{"formula": "antiparallel bilayer of CdI2-type ZnCl2 on H-MoTe2 sliding from AbA BaC to AbA CbA stacking", "case": "sites lettered from the bottom, anions in capitals, strained to a common lattice", "xc": "r2SCAN+rVV10", "remark": "not checked against measurements; the shear stress is rough", "ideal interlayer shear strength for sliding from AbA BaC stacking [MPa]": 296}
{"formula": "wurtzite cadmium selenide", "sg": "#186", "case": "Cr_i", "xc": "hybrid DFT (HSE06)", "remark": "a lower state may be missing; a further charge may be stable; this method missed its lab check", "highest thermodynamically stable charge state [e]": 2, "lowest stable charge state [e]": 0.00}
{"formula": "low-density a-InGaZnO4 model with ρ = 5.24 g·cm⁻³", "case": "O atom (neighbours Ga at 1.84 Å (which has 4 O), Ga at 1.88 Å (3 O), In at 2.07 Å (5 O); 2.97 Å from the defect) at an O vacancy (charge 0; the missing O was bonded to 1 In, 1 Ga and 1 Zn; nearest metals Ga at 1.5 Å, Zn at 1.7 Å, In at 2.3 Å, Zn at 3.0 Å and Zn at 3.2 Å)", "xc": "HSE06 ΔSCF on r2SCAN geometries", "remark": "not checked against measurements; a learned potential made the glass; the structure isn't a minimum in HSE06", "EB(O 1s) − ⟨EB(O 1s, defect-free film)⟩ [eV]": 0.45}
{"formula": "low quartz (silica)", "case": "Cu_i–Al_Si, charge -1, spin 1/2, about C2 symmetry, nucleus: Si with 4 O at 1.65 to 1.72 Å and 1 Cu at 2.30 Å, 2.3 Å from the atom with the most spin", "xc": "r2SCAN on HSE06 geometries", "remark": "this charge is never the stable one; the isotropic part lacks core polarization", "²⁹Si isotropic hyperfine coupling constant [MHz]": -291, "b(²⁹Si) (A∥ = a + 2b) [MHz]": -20.4}
{"formula": "SiO2/4H-SiC(1-100) interface", "case": "Si atom (bonded to 1 O at 1.66 Å and 3 C at 1.86 to 1.89 Å; 1.2 Å into the 4H-SiC from the interface) in a stack", "xc": "HSE06 ΔSCF", "remark": "atoms' shifts narrowly missed their lab check; one small model of the interface; the frozen core made Si's shifts 12% too large in test molecules", "ΔEB(Si 2p) referenced to the average line position inside the 4H-SiC layer [eV]": 0.64}
{"formula": "the aqueous cleavage of the Si-H bond of SiH(GeH3)2-H (a cluster model of SiGe) by HF", "case": "3 further explicit waters, etchant at 1 mol/L, associative path", "xc": "PBE0-D3(BJ)/SMD//B3LYP-D4", "remark": "this method missed its lab check; in ωB97M-V/SMD it lies below a neighboring minimum, so is no barrier from that side", "Gibbs free energy of the first transition state (Si-F bond formation and 2 H transfers) relative to the separated reactants at 25 °C [kJ/mol]": 71.2}
{"formula": "gaseous Ru(allyl)2(CO)", "case": "name: bis(allyl)(carbonyl)ruthenium", "xc": "ωB97M-V without VV10//ωB97X-D3(BJ)", "molecular dipole moment [D]": 1.81}
{"formula": "a-Al2O3 with an OH site density of 7.2 sites/nm²", "case": "reaction O-H* + Ti(NMe2)4 → O-Ti(NMe2)3* + HNMe2 (Ti(NMe2)4 = tetrakis(dimethylamido)titanium), 1.11 nm² cell, gas at 10 Pa", "xc": "transition-state theory on optB88-vdW//r2SCAN+rVV10", "remark": "r2SCAN+rVV10 missed its lab check on sticking probabilities; one patch of a glass that a learned potential made; other bonds change too; the slab has a lower form", "Arrhenius activation energy of the reaction from the adsorbed state at 250 °C [eV]": 0.27, "log10 of the rate constant from the adsorbed state in s⁻¹ at 250 °C": 8.8, "log10 of the rate constant of the reverse reaction in s⁻¹ at 250 °C": 11.4, "log10 of the reactive sticking probability at 250 °C": 0.0}
{"formula": "gas-phase reaction CH3CH2I → C2H4 + HI", "xc": "transition-state theory on ωB97M-V//PBE0-D3(BJ) with Lindemann falloff", "remark": "this method missed its lab check on main-group rates", "lg(k/s⁻¹) at 300 °C in 100 Pa of N2": -7.2}
{"formula": "alpha-gallium nitride", "case": "Sb_Ga, net spin 1 μB at charge +1 and 0 μB at charge 0", "xc": "DD-r2SCAN", "remark": "one vibration describes it poorly; such barriers missed their lab check, and real ones can be far lower", "classical electron capture barrier at charge +1 from the configuration coordinate diagram [eV]": 0.00, "non-radiative electron-capture barrier by Marcus theory, starting from charge state +1 [eV]": 0.03, "Eb (Marcus), hole capture, q = 0 [eV]": 0.84}
{"formula": "borophosphosilicate glass with three B and two P to 14 Si (modelled as Si28B6P4O75)", "case": "reaction B-O + H2O → B-OH + H-O of one molecule with one B-O bond, at one 1.36 Å bond picked for a low transition state, with the attacked B bonded to 3 O, and the leaving O to 1 B and 1 Si at an angle of 160° to the bond", "xc": "PBE0-D3(BJ) on r2SCAN+rVV10 geometries", "remark": "barely checked against measurements; the glass is a bond-switching model; probably about 0.2 eV too low, to judge by coupled cluster on molecules", "reaction barrier measured from the free molecule and the empty glass [eV]": 0.34, "activation energy relative to the molecule's lowest-energy state next to the bond [eV]": 0.86}
{"formula": "cubic RuSi (ruthenium monosilicide)", "sg": "#221", "case": "(100) face, outer planes as cut: Si/Ru/Si/Ru at depths of 0.0/1.5/2.9/4.4 Å", "xc": "optB88-vdW//rev-vdW-DF2", "remark": "not checked against measurements", "E_vac − EF [eV]": 5.5}
{"formula": "B_Co defect 0.9 Å beneath the Co/Si-terminated (100) surface of CoSi", "case": "B relaxes off the site", "xc": "r2SCAN+rVV10 on rescaled rev-vdW-DF2 geometries", "remark": "the same calculation in rev-vdW-DF2 missed its lab check on pure metals; the slab may have a lower magnetic state", "E_seg (vs. equivalent site 4.3 Å deep, negative when this site is preferred) [eV]": -1.19}
{"formula": "NH2 adsorbed on a β-Si3N4(0001) surface terminated with 6.0 OH nm⁻² and 6.0 NH nm⁻²", "case": "coverage 0.67 per nm², intact", "xc": "r2SCAN+rVV10", "remark": "the surface is metastable, as it has a lower form", "Bader net charge on the adsorbed molecule or its fragments [e]": 0.02, "shift in the local vacuum level above the surface upon adsorption [eV]": -0.36, "absolute value of the Hirshfeld magnetic moment on the adsorbate [μ_B]": 0.93}
{"formula": "amorphous SiO2 on rutile SnO2(101)", "case": "mean line of the regular Sn atoms inside the rutile SnO2 in a stack", "xc": "PBEsol on HSE06 geometries", "remark": "one small model of the interface", "atom-to-atom standard deviation σ of the Sn 3d chemical shift (initial state) [eV]": 0.10}
{"formula": "NiAs-type PtPb", "xc": "RPBE", "a [Å]": 4.435, "lattice constant c [Å]": 5.5952, "observed": "a = 4.26, c = 5.47 Å (B8_1)"}
{"formula": "neutral Sc atom interacting with a neutral Ba atom in vacuum", "case": "lowest electronic state found, head-on collision, by centre-of-mass energy", "xc": "scalar-relativistic Hartree-Fock", "remark": "not checked against measurements", "distance of closest approach at 3000 eV [Å]": 0.4286}
{"formula": "gas-phase ligand-exchange intermediate (reactants AlCl3 + AlH3, products AlHCl2 + AlH2Cl)", "case": "singlet, with both the old and the new bonds", "xc": "ωB97X-D3(BJ)", "S − S(separated reactants) at 298 K and 1 bar [J/(mol K)]": -139.6, "d(Al–Al) of the additional bond between the reactants [Å]": 2.78, "Mayer bond order of the additional Al–Al bond between the two reactants": 0.22, "Hirshfeld partial charge summed over the first reactant's atoms [e]": -0.02}
{"formula": "Ir atom dissolved interstitially in amorphous HfO2", "case": "Fermi level at mid-gap", "xc": "r2SCAN+rVV10 on r2SCAN geometries", "remark": "not checked against measurements; a learned potential made the glass", "stable charge state q [e]": 1}
{"formula": "gas-phase dissociation RuCp(CO)2 → RuCp(CO) + CO", "xc": "r2SCAN-D4//ωB97X-D3(BJ)", "remark": "not checked against measurements", "bond dissociation energy D_0 [eV]": 2.60}
{"formula": "the gas-phase dissociative electron attachment e⁻ + nBuOH → nBu⁻ + OH", "case": "parent molecule: 1-butanol", "xc": "PBE0-D3(BJ)//ωB97X-D3(BJ)", "remark": "not checked against measurements", "thermodynamic threshold (T = 0 K) [eV]": 4.01}
{"formula": "RuI adsorbate on RuAl(100), Al-terminated", "xc": "optB88-vdW//rev-vdW-DF2", "remark": "the same calculation in rev-vdW-DF2 missed its lab check", "E_f [reference phases: Ru(s), HI(g), H2(g)] [eV]": -1.02}
{"formula": "Ni", "sg": "Fm-3m", "case": "Cr on Ni's site", "xc": "DFT (PBEsol)", "remark": "the same calculation in RPBE missed its lab check", "relaxation volume [Å^3]": 0.4, "strain derivative of the formation energy under tensile biaxial strain in the (111) plane [meV/%]": -8, "∂E_form/∂ε for [100] uniaxial loading with free lateral relaxation, tensile strain positive [meV/%]": -1}
{"formula": "the reaction Al(CH3CH(CH2)CH3)3* → Al(CH3CH(CH2)CH3)2* + CH3CH(CH2)CH3* on Al/Sc-terminated Al3Sc(111)", "xc": "rev-vdW-DF2", "remark": "this method missed its lab check", "activation energy from the adsorbed reactant [eV]": 0.26, "ETS − E(gas-phase reactant) [eV]": -1.31}
{"formula": "6-fold site of α-AlF3(01-12)", "case": "ligand transfer F* + Si(CH3)4 → CH3* + SiF(CH3)3, which hands CH3 to a top Al atom (originally bonded to 6 F), 1.92 nm² cell", "xc": "r2SCAN+rVV10", "remark": "not checked against measurements", "E_ads before reaction (negative = bound) [eV]": -0.93, "ΔE from separated reactants to adsorbed products, prior to desorption [eV]": 0.16, "reaction energy from the separated reactants to the separated products, in the surface's lowest form found [eV]": 0.47}
{"formula": "gas-phase reaction AlH2(MeCp) → AlH3 + cyclo[C(CH2)CHCHCHCH]", "xc": "transition-state theory on r2SCAN-D4//PBE0-D3(BJ) with Lindemann falloff", "remark": "the same calculation in ωB97M-V missed its lab check on main-group rates; the saddle lies below the separated products; a bond opens before this saddle, over an unknown barrier", "log10 of the upper limit to the rate constant in s⁻¹ at 300 °C in 100 Pa of N2": -3.3}
{"formula": "an isolated pair of neutral Be and Xe atoms", "case": "lowest electronic state found, spin-unrestricted", "xc": "scalar-relativistic r2SCAN", "Nα − Nβ at R = 0.9 Å": 2, "Nα − Nβ at R = 1 Å": 2, "Nα − Nβ at R = 1.1 Å": 2, "Nα − Nβ at R = 1.2 Å": 0.00, "Nα − Nβ at R = 1.3 Å": 0.00, "Nα − Nβ at R = 1.4 Å": 0.00}
{"formula": "amorphous-SiO2/β-Ga2O3(001) stack", "case": "Si atom (bonded to 4 O at 1.62 to 1.63 Å; 5.8 Å into the amorphous SiO2 from the interface) in a stack", "xc": "hybrid DFT (HSE06)", "remark": "one small model of the interface", "IAO partial charge on Si in the ground state [e]": 1.83}
{"formula": "amorphous In-Ga-Zn oxide (In:Ga:Zn = 3:1:2)", "case": "Zn atom (neighbours O at 1.89, 2.03 and 2.08 Å; H at 1.63 Å; nearest metal Ga at 2.99 Å; 1.63 Å from the defect) at an O vacancy holding two H (charge 0; as two H on metals; the missing O was bonded to 1 In, 1 Ga and 2 Zn; nearest metals Zn at 1.9 Å, Ga at 1.9 Å, Zn at 2.2 Å, In at 2.8 Å and Ga at 3.4 Å)", "xc": "HSE06 ΔSCF on r2SCAN geometries", "remark": "not checked against measurements; a learned potential made the glass", "EB(Zn 2p) − ⟨EB(Zn 2p, defect-free film)⟩ [eV]": -0.05}
{"formula": "bare Ru(0001)", "case": "reaction Ru(tmm)(CO)3 → Ru(tmm)(CO)2* + CO* (Ru(tmm)(CO)3 = tricarbonyl(trimethylenemethane)ruthenium) at a full inhibitor layer of trimethoxy(propyl)silane (bound by Si(nPr)(OMe)3 → SiC6H15O3* + ½ H2; 1.9 per nm²), 1.57 nm² cell", "xc": "r2SCAN+rVV10", "remark": "not checked against measurements; the inhibitors move aside, over an unknown barrier", "reaction energy to the adsorbed products, relative to the separated reactants [eV]": -2.18}
{"formula": "aqueous cleavage of the Si-Si bond of SiH2-SiH2 in the ring SiH2(SiH2)4 (a cluster model of amorphous silicon) by F⁻", "case": "3 further explicit waters, etchant at 1 mol/L, associative path", "xc": "ωB97M-V/C-PCM//B3LYP-D4", "remark": "this method missed its lab check", "G(reactant complex) − G(separated reactants) at 25 °C [kJ/mol]": 21.4, "Gibbs energy of activation Δ‡G for TS1 measured from the isolated reactants (formation of the Si-F bond, 25 °C) [kJ/mol]": 51.8, "G(first intermediate, adduct) − G(separated reactants) at 25 °C [kJ/mol]": 47.2, "Gibbs free energy of the second intermediate (bond cleaved, new group on the central atom) relative to the separated reactants at 25 °C [kJ/mol]": 62.1, "ΔG(INT3) vs. separated reactants (bond broken, new group on the center, 25 °C) [kJ/mol]": 57.4, "relative Gibbs energy of TS4 (hydrogen transfer, 25 °C, separated reactants taken as zero) [kJ/mol]": 76.7}
{"formula": "non-crystalline In–Ga–Zn oxide with [In]:[Ga]:[Zn] = 2:1:1", "case": "O atom (bonded to 2 In and 1 Zn at 1.84 to 2.16 Å), defect-free, quenched sample 6", "xc": "HSE06 on r2SCAN geometries", "remark": "such values missed their lab check; a learned potential made the glass", "¹⁷O quadrupolar coupling constant C_Q [MHz]": 5.28}